| crystal | space group | system | method | remark | result | expt. |
|---|---|---|---|---|---|---|
| monoclinic Ga2S3 | Cm | (010) facet, 7.3-Å-thick slab | HSEsol | doubtful: the cells may differ in a second way, such as a distortion that only some of them made, so their differences needn't come from the stated change | computed smallest direct gap 3.535 eV | bulk Ga2S3 (Cc): band gap = 3.2 eV |
| CsCl-type AlY | - | (110) facet, 12.6-Å-thick slab | DFT-r2SCAN | - | workfunction 3.51 eV | - |
| trigonal InAuAg2 | P3m1 | (11-20) facet, 9.0-Å-thick slab | DFT-r2SCAN | - | workfunction 4.24 eV | - |
| hexagonal Ni2La2AsP | P-6m2 | neutral nickel vacancy (next to 3 As), 24-atom simulation cell, with respect to the elemental phases | DFT-r2SCAN | - | defect formation energy 0.50 eV | - |